Calculated properties

Task: estimate the SCAN result for Zn2VSe2S2 in P-4 (superlattice with 2/2 periodicity).
Answer: density of states within about 0.4 eV of the Fermi level 0.261 states/eV per atom, spin polarisation near the Fermi level 99.11 % and largest spin moment on one atom 1.244 μB